Computed values

reaction B2Br4(g) + e⁻ → BBr2⁺(g) + BBr2(g) + 2e⁻, parent molecule: diboron tetrabromide; PBE0-D3(BJ)//ωB97X-D3(BJ) (remark: not checked against measurements); thermochemical threshold energy at 0 K: 11.42 eV
H2* dissociation to 2 H* on C2H5/Ru(0001) at a coverage of 5.9 C2H5/nm², cell cross-section 1.02 nm^2; harmonic transition-state theory on rev-vdW-DF2 (remark: this method missed its lab check on clean surfaces' barriers; getting through the layer probably has a higher barrier; no saddle, as the path falls straight to the products); log10 of the backward rate constant in s⁻¹ (300 °C, per site at unit coverages): 5.1; log10 of the reaction probability per collision from the gas (300 °C, if the layer doesn't block it): -0.3
amorphous HfO2 with 6.7 OH/nm², tetrakis(tert-butoxo)hafnium adsorbed on a full inhibitor layer of acetylacetone (enol) (bound by Hacac + OH* → C5H7O2* + H2O; 3.3 per nm²), simulation cell cross-section 1.19 nm²; transition-state theory on ωB97M-V//r²SCAN+rVV10 (remark: not checked against measurements; crowded by its periodic images; one patch of a glass that a learned potential made; with estimated vibrations); Arrhenius activation energy of molecular desorption (250 °C): 1.08 eV; log10 of the rate constant of molecular desorption in s⁻¹ (150 °C): 8.0; log10 of the rate constant of molecular desorption in s⁻¹ (250 °C): 10.4; log10 of the rate constant of molecular desorption in s⁻¹ (350 °C): 12.1
gaseous Hf(O)H2, name: dihydridooxohafnium; ωB97X-D3(BJ); Hf-O distance: 1.738 Å; Hf-H distance (center to ligand): 1.883 Å; H-Hf-H angle: 113 degrees; H-Hf-O angle: 108 degrees